Calculated properties

compound, symmetry, case, theory, remark, density of states within about 0.4 eV of the Fermi level [states/eV per atom]
MgScRhIn3, Pmma, "substitutional Ta on the Sc site, 1 out of 4", GGA-PBEsol, -, 0.454
Hf2CN, R3m, "neutral C self-interstitial, 28 atoms per supercell", HSE, -, 0.222
Mo6IrPt, Pm-3, "substitutional Cu on the Ir site, 1 out of 4", r²SCAN, -, 0.935
L12 ScIr3, Pm-3m, -, r²SCAN, -, 0.889
Mg4IrRh3, R-3m, "neutral antisite Ir on the Mg sublattice (next to 3 Ir and 5 Rh), 32 atoms per supercell", r2SCAN+SOC, -, 0.649
TaRhP, P31m, "neutral interstitial C, 27 atoms per supercell", r²SCAN, "doubtful: the average over energy may be far from the value at the Fermi level itself, and can even change the other way", 0.417
Mo5CuAl2, P-4m2, "neutral Mo vacancy (next to 4 Al, 2 Cu and 8 Mo), 32-atom cell", HISS, -, 0.407
BaCa2Zn2Ga2, R-3m, "neutral interstitial O, 28 atoms per supercell", HSE, "doubtful: the average over energy may be far from the value at the Fermi level itself, and can even change the other way", 0.384
Ta2Nb4MoC7, R-3m, "B substituting for C (site 2 of 4), 4.76% B", HSE, doubtful: the cell isn't fully relaxed, 0.311
WTiO4, Pmc2_1, "substitutional N on the O site (next to 2 W), 1 out of 16", MS-PBEl, -, 0.337
La6GeSe5, C2/m, "substitutional S on the Se site (site 3 of 3), 1 out of 15", GGA-PBEsol, -, 0.506
YNi4Zn8, C2/m, -, HSEsol, -, 0.381